DFT (LDA) predicts that a (110) slab of ScAgZnAl (No. 216) (9.1-Å-thick slab) has a density of states within about 0.2 eV of the Fermi level of 0.499 states/eV per atom.